Computed values

Task: estimate the r2SCAN ΔSCF on r2SCAN+rVV10 geometries result for a surface O atom (bonded to Hf, and to Hf of the adsorbate; accepting an H bond from O; level with the adsorbate-free surface's top heavy atom) beside the adsorbed product of the step O-H* + HfCp2Cl2 → O-Hf(C5H5)2Cl* + HCl on monoclinic HfO2(-111) hydroxylated to 2.3 bridged and 2.3 terminal OH groups/nm² (surface coverage 0.76 nm⁻²) (remark: its lab check passed, but had no case like this; the product may have lower forms).
Answer: O 1s BE (vs. E_vac of the adsorbate-free surface, one-point calibration to experiment) 534.82 eV, O 1s core-level shift with respect to the substrate line -0.39 eV, initial-state component of the O 1s binding energy shift with respect to the substrate line -0.35 eV and final-state relaxation term in BE(O 1s) − BE(substrate O 1s) -0.04 eV

Q: What does DFT-r2SCAN give for an O atom (bonded to 3 Ga; 3.99 Å from the defect) at an O vacancy holding one H (charge -1; as H on metal; the missing O was bonded to 3 Ga; nearest metals Ga at 1.5 Å, Ga at 1.7 Å, Ga at 2.1 Å, Ga at 3.2 Å and Ga at 3.4 Å) in a-GaZnO (Ga:Zn = 5:1) (remark: such values missed their lab check; a learned potential made the glass; metals trap two of the electrons, and in HSE06 such forms are almost never as stable as charge +1)?
A: The ¹⁷O QCC (C_Q) is 5.83 MHz and the EFG asymmetry parameter η is 0.78.

Q: What does DD-r2SCAN give for a substitutional rhodium impurity in Si (total spin moment of 1 μB in the 0 charge state and 0 μB in the -1 charge state) (remark: such values missed their lab check)?
A: The vertical emission energy for radiative electron capture at charge state 0 is 0.06 eV, the vertical optical ionization energy, electron to the conduction band, initial charge state -1 is 0.42 eV, the vertical emission energy for radiative hole capture at charge state -1 is 0.73 eV and the vertical absorption energy for exciting a valence band electron to the defect at charge 0 is 1.09 eV.

Q: What does harmonic transition-state theory on RPBE//rev-vdW-DF2 give for *SiCl3N(CH3)2 → *SiCl2N(CH3)2 + *Cl on t-WSi2(112) (tetragonal phase, Si-terminated)?
A: The log10 of the site-normalized backward rate constant in s⁻¹ at unit coverages, 300 °C is -6.0 and the log10 of the reaction probability per gas-surface collision at 300 °C is -16.9.

Task: estimate the r2SCAN-D4/SMD//B3LYP-D4 result for aqueous Ge-Si scission with OH⁻ as the etching species (Ge(GeH3)(SiH3)(OH)-SiH3 cluster for SiGe) (3 additional explicit water molecules, 1 M etchant, associative mechanism) (remark: this method missed its lab check; the change with temperature is unreliable; ωB97M-V's barriers for Ge and SiGe are far above those from measured etch rates).
Answer: lg(k/s⁻¹) per bond from Eyring theory at 80 °C and c(etchant) = 1 mol/L -0.8

Task: estimate the ωB97X-D3(BJ) result for the vapor-phase oxidative addition (OA) step RhCl(CO)2 + SiH2Cl2 → Rh(SiH2Cl)Cl2(CO)2.
Answer: S(TS) − S(separated reactants) at 298 K and 1 bar on the singlet spin surface -185.0 J/(mol K) and ZPE correction to the singlet barrier height measured from the isolated reactants 3.3 kJ/mol

Task: estimate the DFT-r2SCAN result for fcc Rh Σ5 (001) twist grain boundary containing Co (area per solute atom of 0.72 nm²) (remark: only its sign was checked against measurements).
Answer: Rice-Wang strengthening energy per solute atom (positive = strengthening, negative = embrittling), solute in its most stable site on either fracture surface -0.04 eV and change in work of separation per unit area (solute at its most stable site on either fracture surface) -0.01 J/m²

Task: estimate the CCSD(T)//ωB97X-D3(BJ) result for the gas-phase dissociative electron attachment e⁻ + Ge(OH)(OiPr) → Ge(OH) + OiPr⁻ (remark: not checked against measurements).
Answer: thermodynamic energy threshold E_thr at 0 K 2.34 eV

Task: estimate the DFT-r2SCAN result for a Ga atom (with a share of the trapped electrons; neighbours O at 1.82, 1.86 and 1.90 Å; nearest metal In at 2.60 Å; 4.5 Å from the defect) at interstitial H (charge -1; as a hydroxyl; nearest metals Ga at 2.5 Å, In at 2.6 Å, In at 2.8 Å, In at 2.9 Å and In at 3.0 Å) in a-InGaO (In:Ga = 1:1) (remark: a learned potential made the glass; metals trap two of the electrons, and in HSE06 such forms are almost never as stable as charge +1; includes a lasting rearrangement of the glass).
Answer: change in atomic-sphere s occupancy Δn_s (same atom, with the defect minus without) 0.08

Task: estimate the r2SCAN-D4/SMD//B3LYP-D4 with 12 explicit outer waters result for the formation of the neutral complex [Ba(C4H4O6)(H2O)7] from [Ba(H2O)9]²⁺ and C4H4O6²⁻ with release of 2 H2O in aqueous solution (ligand, in any protonation state: L-tartrate) (remark: the same calculation in ωB97M-V/SMD missed its lab check; the method's mean absolute error on like measurements is 1.9 log units).
Answer: log₁₀ K_bind (25 °C) 3.8

Task: estimate the RPBE//rev-vdW-DF2 result for the reaction Al(CH3)* → Al* + CH3* on Al-terminated γ-TiAl(110) (remark: may include the slab's own magnetism).
Answer: intrinsic activation energy of the surface step, from the adsorbed reactant 1.28 eV

Q: What does r2SCAN+rVV10//rev-vdW-DF2 give for Co(CH3NC(CH3)NCH2)(Me-amd) adsorbed on Co/Si-terminated CoSi(100) (Me-amd: N,N'-dimethylacetamidinate) (remark: the same calculation in rev-vdW-DF2 missed its lab check; some starts fell apart, so it may be short-lived; the slab's lower magnetic state isn't used)?
A: The formation energy referenced to solid Co and gas-phase CH4, NH3 and H2 is 7.26 eV.

Q: What does r2SCAN+rVV10 give for the reaction Ru(chd)(CO)2* + H2 → Ru(chd)(CO)2(H2) (which leaves the surface) on methylated amorphous SiO2 (a model of SiOCH), with 2.8 Si-CH3 and 1.4 OH per nm², carrying the product of Ru(chd)(CO)3 → Ru(chd)(CO)2* + CO (1.45 nm² cell) (remark: one patch of a glass that a learned potential made; the slab may have a lower form)?
A: The d_TS(Ru–H) of the bond formed in the reaction is 2.75 Å, the d_TS(Ru–O) of the bond cleaved in the reaction is 3.09 Å, the minimum possible magnitude of the transition state's imaginary frequency is 70 cm-1 and the ΔZPE‡ relative to the separated reactants is 0.04 eV.

Q: What does scalar-relativistic CCSD(T) give for a pair of neutral Ge and In atoms in vacuum (ΔE = E_pair − ΣE_atom, lowest electronic state identified) (remark: not checked against measurements)?
A: The V(r = 2.4 Å) is -1.862 eV.

Q: What does r2SCAN+rVV10//rev-vdW-DF2 give for Co(iPr-dad)2 adsorbed on Al/Co-terminated CoAl(110) (iPr-dad: 1,4-diisopropyl-1,4-diazabutadiene) (remark: the same calculation in rev-vdW-DF2 missed its lab check; the energy of spin polarization is rev-vdW-DF2's; the slab's lower magnetic state isn't used)?
A: The E_ads (negative if bound) is -2.05 eV and the formation energy referenced to solid Co and gas-phase CH4, NH3 and H2 is 15.80 eV.

Task: estimate the RPBE//r2SCAN+rVV10 result for a full inhibitor layer of acetylacetone (enol) (bound by Hacac → C5H7O2* + ½ H2) on bare ruthenium(0001) (A = 1.57 nm², θ = 2.5 molecules nm⁻²) (remark: r2SCAN+rVV10 missed its lab check on layers' densities and losses).
Answer: mean ΔE_r per molecule 0.47 eV and reaction energy of putting back the most weakly held molecule 0.75 eV

Q: What does DFT-r2SCAN give for an O atom (bonded to 1 Ga and 2 Zn; 2.69 Å from the defect) at an O vacancy holding one H (charge +1; as H on metal; the missing O was bonded to 2 In and 1 Ga; nearest metals Ga at 1.9 Å, In at 2.4 Å, In at 2.9 Å, Zn at 3.3 Å and Zn at 4.0 Å) in amorphous InGaZnO4 of low density (4.75 g/cm³) (remark: not checked against measurements; a learned potential made the glass; without the cell's charged background, about 0.2 eV higher per unit of positive charge; with the core hole its sign may differ)?
A: The initial-state chemical shift of the O 1s binding energy from its mean in the defect-free film is -0.51 eV and the initial-state oxygen 1s core-electron binding energy minus that of the same atom without the defect is -0.39 eV.

Task: estimate the scalar-relativistic LDA result for a pair of neutral N and Ge atoms in vacuum (ΔE = E_pair − ΣE_atom, lowest electronic state identified) (remark: not checked against measurements).
Answer: V(r = 0.4 Å) 883.4 eV, V(r = 0.45 Å) 622.4 eV, V(r = 0.5 Å) 448.2 eV, V(r = 0.6 Å) 247.3 eV, V(r = 0.7 Å) 145.3 eV and V(r = 0.8 Å) 87.56 eV

Q: What does B2GP-PLYP-D3(BJ)//ωB97X-D3(BJ) give for e + AsHF2 → H + AsF2+ + 2e (dissociative ionization, gas phase) (remark: not checked against measurements)?
A: The thermodynamic energy threshold E_thr at 0 K is 11.81 eV.

Task: estimate the LC-ωPBE-D3(BJ)/SMD//B3LYP-D4 result for the aqueous reaction HCl + GeH2(GeH3)2 → GeHCl(GeH3)2 + H2 (undissociated molecules at 1 mol/L in pure water, no explicit solvent) (remark: checked against only a few measurements).
Answer: ΔG_rxn at 25 °C -44.9 kJ/mol

Task: estimate the RPBE//r2SCAN+rVV10 result for the reaction Ga(HCOO)3* → Ga vacancy + Ga(HCOO)3(g) at a top Ga atom (originally bonded to 3 F and 2 O) on fluorinated β-Ga2O3(010), with 11.6 F per nm² (1.37 nm² cell) (remark: not checked against measurements; a state may be metastable; the surface is metastable, as it has a lower form).
Answer: ΔE_des of the etch product 1.91 eV

Task: estimate the PBEsol on r2SCAN geometries result for an extra Al atom in hydrogenated amorphous silicon carbonitride (SiCN:H) with 39% H (charge +2, Fermi level at mid-gap, mean over cells' lowest sites) (remark: not checked against measurements; the glass is a bond-switching model; charge or spin leaves the guest in some cells; the glass settled further in some cells).
Answer: solution energy relative to bulk Al 2.78 eV and solution energy relative to a free Al atom -1.03 eV

Task: estimate the HSE06-D3//r2SCAN+rVV10 result for hexafluoroacetylacetone (enol) adsorbed on bare InP(110) (molecular adsorbate, areal density 0.68 nm⁻²) (remark: the same calculation in r2SCAN+rVV10 missed its lab check).
Answer: adsorption energy E_ads (negative = exothermic) -1.24 eV

Q: What does PBE0-D3(BJ) give for the gas-phase reaction MoCl4 → MoCl3 + Cl?
A: The d(Mo-Cl) to the leaving ligand in the reactant is 2.228 Å, the total bond order to the leaving ligand (Wiberg-Mayer analysis) is 1.01, the relaxed force constant of the bond that breaks is 279 N/m, the net Bader charge on the leaving group in the reactant is -0.47 e and the electronic dissociation energy to frozen fragments is 367 kJ/mol.